Calculated properties

monoclinic AgAu₃CaSr (C2) | vdW-DF (remark: doubtful: it includes the strain energy of another functional's geometry) | ΔE_mix vs. Fmmm Sr₂Au₃Ag and Fmmm Ca₂Au₃Ag 4.777 meV/atom